Simulation summary

Crystal	Case	Method	Remark	¹⁷O C_Q [MHz]
non-crystalline In–Ga–Zn oxide with [In]:[Ga]:[Zn] = 1:2:1	O atom (bonded to 1 In, 1 Ga and 1 Zn at 1.86 to 2.17 Å), melt-quench model no. 7, without defects	LAK on r2SCAN geometries	such values missed their lab check; a learned potential made the glass	4.93
non-crystalline In–Ga–Zn oxide with [In]:[Ga]:[Zn] = 1:1:4	O atom (bonded to 2 In and 2 Zn; 2.98 Å from the defect) at an O vacancy with one H 3.6 Å away (charge -1; as H on metal; the missing O was bonded to 2 In and 2 Zn; the metals nearest to the vacant site are In at 1.8 Å, In at 2.1 Å, Zn at 2.3 Å, Zn at 2.4 Å and In at 3.5 Å)	LAK on r2SCAN geometries	such values missed their lab check; a learned potential made the glass; it may ionize in a larger cell; metals trap two of the electrons, and in HSE06 such forms are almost never as stable as charge +1	-1.56